First-principles data

Crystal; System; Theory; Electronic DOS in a window of about ±0.2 eV centered on the Fermi energy [states/eV per atom]; Binding energy per unit area between the two layers [J/m²]
TaS2 (tantalum(IV) sulfide); 2D form, parallel-stacked bilayer, S on top of Ta; PBE+D3(BJ); 0.733; 0.523
NbS2; sheet, two layers, parallel, S over S; PBE+D3(BJ); 0.838; 0.383